DFT results

1. Mo10TaTi (space group P-1): PET-MAD-S 1.6 (machine-learned potential) bulk modulus B0 184 GPa
2. CdSeSnTe (space group Pmn21): rVV10 bulk modulus B0 42 GPa
3. AgCaIn2 (space group Cmcm): PET-OMat-S (machine-learned potential) bulk modulus B0 44 GPa
4. GaAlB2N4 (space group Pm): SevenNet-0 (machine-learned potential) bulk modulus B0 257 GPa
5. AlBa2Ca (space group P4/mmm): PBEsol bulk modulus B0 16 GPa
6. Nb6Mn4CoPd (space group I4/mmm): PET-OMat-S (machine-learned potential) bulk modulus B0 188 GPa
7. Ba2H6Zn (space group P-3m1): SevenNet-0 (machine-learned potential) bulk modulus B0 39 GPa
8. AgGaHf (space group P-6m2): PBEsol bulk modulus B0 131 GPa
9. GaMoN2 (space group P3m1): PBEsol bulk modulus B0 220 GPa
10. Mn2Ni9Pt (space group P-3m1): PET-OMat-S (machine-learned potential) bulk modulus B0 188 GPa
11. AgAl2Cu (space group I-4m2): PBEsol bulk modulus B0 112 GPa
12. B2BaLuO6 (space group R-3): SevenNet-0 (machine-learned potential) bulk modulus B0 68 GPa
13. CsRbSiH6 (space group F-43m): MACE-MPA-0 (machine-learned potential) bulk modulus B0 17 GPa
14. Al2O3S5W2 (space group P1): PET-OMAD-S (machine-learned potential) bulk modulus B0 122 GPa
15. GaMoO4F (space group P4/nmm): HSE12s bulk modulus B0 107 GPa
16. ScYTl2Te3S (space group Pm): PBEsol bulk modulus B0 36 GPa
17. NiTa (space group P4/nmm): PET-OMat-S (machine-learned potential) bulk modulus B0 204 GPa
18. chalcopyrite CdGeP2 (space group I-42d): PBEsol bulk modulus B0 73 GPa
19. CaCdOTe (space group P63mc): PBEsol bulk modulus B0 52 GPa
20. Na2LiP (space group P63/mmc): PET-MAD-S 1.6+D3(BJ) (machine-learned potential) bulk modulus B0 32 GPa
21. In2OTi6 (space group Fm-3m): LDA bulk modulus B0 150 GPa
22. LuP2Ti2Zr (space group I4mm): PBEsol bulk modulus B0 138 GPa
23. pyrite-type MgSe2: LDA bulk modulus B0 59 GPa
24. O8PVY2 (space group I-4m2): r2SCAN bulk modulus B0 143 GPa